Computed values

Formula  Case  Functional  Remark  Segregation energy from an interstitial site in bulk Ir (negative if bound) (most stable site) [eV]
N impurity at the Σ7 (321)[-111] symmetric tilt grain boundary of face-centered cubic Ir  one solute atom per 0.83 nm²  DFT (r2SCAN)  this method missed its lab check  -1.08